DFT results

Task: estimate the RPBE//rev-vdW-DF2 result for the tungsten film growth reaction W(CH₃)₆(g) + 6 HCOOH(g) → W(s) + 12 CO(g) + 15 H₂(g) (remark: this method missed its lab check, putting depositions too far uphill).
Answer: ΔE_elec of reaction 12.00 eV, reaction Gibbs energy at 200 °C with all gaseous species at partial pressures of 1 bar -3.94 eV, reaction Gibbs energy at 300 °C with all gaseous species at partial pressures of 1 bar -6.56 eV and reaction Gibbs energy at 400 °C with all gaseous species at partial pressures of 1 bar -9.21 eV